Computed values

We ran LDA on InGa3P2Sb2 [P-4m2] (-1% biaxial strain in the (001) plane) (remark: doubtful: the gap is so narrow that the bands may be crossed or inverted) and found that its calculated band gap is 0.12 eV.
We ran HISS on LaPd4Al3 [R-3m] and found that its calculated band gap is 0.00 eV.
When YCu3AgZn2 [Fmm2] is calculated with PET-OMat-S (machine-learned potential), the transverse speed of sound in a polycrystal is 1.918 km/s and the elastic Debye temperature is 256.4 K.
When TiRhAs [F-43m] is calculated with MACE-MPA-0 (machine-learned potential), the formation energy is -0.79 eV per atom.